First-principles data

SCAN predicts that a substitutional germanium impurity at the oxygen site (site 3 of 3) in CaV2O6 (calcium metavanadate) [C2/m] (site fraction 1/18) (remark: doubtful: differences from other cells or methods may come from unequal k-meshes, smearings or other settings) has a largest spin moment on one atom of 1.018 μB. DFT-r2SCAN gives ZrPd3Ge3Si [Pm] a density of states within about 0.4 eV of the Fermi level of 0.453 states/eV per atom. r2SCAN+D3(BJ) predicts that a neutral native hydrogen interstitial in Fr2PdH6 [Fm-3m] (36 atoms per supercell) (remark: doubtful: differences from other cells or methods may come from unequal k-meshes, smearings or other settings) has a largest spin moment on one atom of 0.841 μB. DFT-PBEsol gives a substitutional germanium impurity at the aluminum site (site 1 of 3) in TiAl5 [C2/m] (site fraction 1/30) a substitution energy of -0.01 eV. DFT-r2SCAN gives Fe4Co5Ni7 [P2/m] a density of states within about 0.4 eV of the Fermi level of 0.644 states/eV per atom, a spin polarisation near the Fermi level of -58.49 % and a largest spin moment on one atom of 3.077 μB. DFT-r2SCAN predicts that the (101) surface of Gd2CoAl4Ge2 [I4/mmm] (8.0 Å film) has a surface energy of 1.49 J/m2. DFT-PBEsol gives SrAl2Ge2 [Fmmm] a bulk modulus of 52 GPa. DFT-r2SCAN predicts that Al substituting for Pb (next to 2 S and 4 Te) in Pb6SSeTe4 [P1] (1 in 18) has a lattice constant a of 4.520 Å, a lattice constant b of 9.162 Å, a lattice constant c of 10.00 Å and a change in volume per atom of -0.412 %. optB88-vdW gives a (100) slab of LaIr2Ge2 [P4/nmm] (4.3 Å thick) a density of states within about 0.2 eV of the Fermi level of 0.489 states/eV per atom. DFT-HSE06 predicts that a (100) film of Zr2Ge (about 8 Å thick) has a work function of 3.54 eV. DFT-r2SCAN predicts that a neutral F vacancy (1-fold site) in Pb7F12Cl2 [P-6] (42-atom cell, from the pure elements) has a formation energy of 5.26 eV. DFT-r2SCAN predicts that YAu5 [F-43m] has a density of states within about 0.4 eV of the Fermi level of 0.481 states/eV per atom.